{"formula": "orthorhombic InGaNAs", "sg": "I212121, No. 24", "xc": "PBE+D3(BJ)", "ΔEf [eV/atom]": -0.09}
{"formula": "rhombohedral TiSi3O8", "sg": "R-3m, No. 166", "case": "R-3m chemical order, 50% hetero-pairs", "xc": "SevenNet-0+D3(BJ) (machine-learned potential)", "ΔEf [eV/atom]": -2.84}
{"formula": "trigonal Ba3NiTa2O9", "sg": "P-3m1, No. 164", "xc": "r²SCAN", "ΔEf [eV/atom]": -3.09}
{"formula": "Hf2CS2", "sg": "I4/mmm", "xc": "r2SCAN+D3(BJ)", "ΔEf [eV/atom]": -1.09}
{"formula": "monoclinic In5GaAs6", "sg": "Pm, No. 6", "xc": "revPBE", "remark": "doubtful: it includes the strain energy of another functional's geometry", "ΔEf [eV/atom]": -0.27}
{"formula": "orthorhombic ordered CdS0.6Se0.2Te0.2", "sg": "Imm2, No. 44", "xc": "DFT-LDA", "ΔEf [eV/atom]": -0.56}
{"formula": "δ-Pd2Al3", "xc": "MACE-MPA-0 (machine-learned potential)", "ΔEf [eV/atom]": -0.75}
{"formula": "cubic Ni2AgSn", "sg": "Fm-3m, No. 225", "xc": "GGA-PBE", "ΔEf [eV/atom]": -0.04}